At the PBE+D3(BJ) level, a two-dimensional structure of Br<sub>2</sub>TiZr shows an a-axis length of 3.341 angstrom, an avg. NN distance r<sub>NN</sub> of 2.688 angstrom and an out-of-plane distance between the outermost atoms of 6.066 angstrom.
At the PET-OMat-S (machine-learned potential) level, orthorhombic Au<sub>2</sub>ErTh (No. 51) ((1,1) superlattice) shows a formation enthalpy of -0.77 eV atom⁻¹.
At the PBE+D3(BJ) level, a two-dimensional structure of InSbSe<sub>2</sub>Te (two monolayers in the same orientation, tellurium above indium) shows an E<sub>vac</sub> − E<sub>F</sub> of 5.61 eV.
According to DFT-LDA, trigonal AlInN<sub>2</sub> (No. 156) has a mass density of 5.582 g/cm^3, an avg. NN distance r<sub>NN</sub> of 1.940 angstrom, an a-axis length of 3.283 angstrom, a lattice constant c of 5.412 angstrom and an average distance between In and its 4 nearest neighbours of 2.100 angstrom.
At the DFT-LDA level, Li4GaBSb2 (R-3m) (2 + 2 superlattice) shows a computed energy band gap of 0.00 eV.
According to DFT (PBEsol), orthorhombic GeMoSi (No. 65) has a computed energy band gap of 0.00 eV.
According to DFT (PBE), tetragonal GeSiW (No. 107) has a volume of 14.6 Å³ per atom.
At the PBE+D3(BJ) level, a two-dimensional structure of indium monotelluride (bilayer, one layer rotated by 180°, Te directly above Te) shows an ionization energy of 5.18 eV.
According to DFT-LDA, hexagonal MoN<sub>2</sub>Ta (No. 187) (remark: doubtful: it includes the strain energy of another functional's geometry) has a formation enthalpy of -1.09 eV atom⁻¹.
At the PET-OMat-S (machine-learned potential) level, hexagonal IPTi<sub>2</sub> (No. 187) shows a volume of 18.9 Å³ per atom.
At the r2SCAN+D3(BJ) level, trigonal GaIn<sub>3</sub>S<sub>2</sub>Te<sub>2</sub> (No. 156) shows a volume of 29.7 Å³ per atom.
At the DFT (PBE) level, LaCoNiGe2 (P4/mmm) (2 + 2 superlattice) shows a formation enthalpy of -0.64 eV atom⁻¹.
At the DFT (PBEsol) level, monoclinic BaBrP (No. 9) (remark: doubtful: the gap is so narrow that the bands may be inverted) shows a m<sub>e</sub>* of 0.26 m₀.
At the vdW-DF-cx level, a two-dimensional structure of molybdenum disulfide shows an electron affinity (EA) of 4.15 eV.
At the DFT (PBEsol) level, tetragonal Al<sub>2</sub>GeMn<sub>2</sub>Si (No. 99) ((1,1) superlattice) shows an average DOS within approximately ±0.4 eV of the Fermi level of 0.541 states/eV per atom, a spin polarization P close to the Fermi level of -43.74 % and a maximum atom-resolved spin moment of 1.684 μ_B.
According to PET-MAD-S 1.6 (machine-learned potential), In2AlGaAs2Bi2 (Pmm2) (1 + 1 superlattice) has a volume of 30.1 Å³ per atom.
At the PET-OMAD-S+D3(BJ) (machine-learned potential) level, monoclinic MgS<sub>3</sub>Si (No. 9) shows a formation enthalpy of -1.01 eV atom⁻¹.
According to PBE+D3, a two-dimensional structure of InN<sub>2</sub>P (parallel bilayer, N-on-N stacking) (remark: doubtful) has an E<sub>vac</sub> − E<sub>F</sub> of 4.16 eV.
At the HSE06@PBE level, a two-dimensional structure of cadmium iodide (two monolayers in the same orientation, iodine above cadmium) shows a computed E<sub>g</sub>^dir of 3.260 eV.
According to HSE03, a two-dimensional structure of lead iodide (bilayer, one layer rotated by 180°, I directly above I) has a computed energy band gap of 2.99 eV.
According to MACE-MPA-0 (machine-learned potential), rhombohedral B<sub>2</sub>InO<sub>6</sub>Sc (No. 148) ((1,1) superlattice) has a formation enthalpy of -2.70 eV atom⁻¹.
At the DFT-LDA level, a two-dimensional structure of vanadium ditelluride (two monolayers stacked with a 180° twist, tellurium above deeper-lying tellurium) shows a net spin moment of 0.00 μB/atom.
According to DFT (PBEsol), In2GaAlP4 (Cm) has an average distance between P and its 4 nearest neighbours of 2.456 angstrom.
According to r2SCAN meta-GGA, monoclinic I<sub>6</sub>KPb<sub>2</sub>Tl (No. 12) ((2,2) superlattice) has a computed energy band gap of 2.62 eV.